Q: What does MACE-MPA-0 (machine-learned potential) give for Li$_2$ZrWO$_6$ [R3] (-1% isotropic strain within the (0001) plane)?
A: The energy relative to the unstrained cell is 1.520 meV/atom and the mean in-plane stress, positive in tension is -2.163 GPa.

Q: What does PBE give for TaWMo$_2$Si$_8$ [I-4m2] (+3% isotropic strain within the (001) plane)?
A: The energy relative to the unstrained cell is 32.19 meV/atom and the mean in-plane stress, positive in tension is 11.79 GPa.

Q: What does GFN1-xTB (tight binding) give for HfTi$_2$V$_3$N$_6$ [C2/m] (-2% strain applied along the [001] axis) (remark: doubtful: it relaxed to a cell whose proportions differ from the given one's by over 8%)?
A: The energy relative to the unstrained cell is 2.472 meV/atom and the uniaxial stress, positive in tension is -5.575 GPa.

Q: What does PET-MAD-S 1.6 (machine-learned potential) give for HfTaMoC$_3$ [C2/c] (-2% strain applied along the [010] axis)?
A: The energy relative to the unstrained cell is 4.243 meV/atom and the uniaxial stress, positive in tension is -6.092 GPa.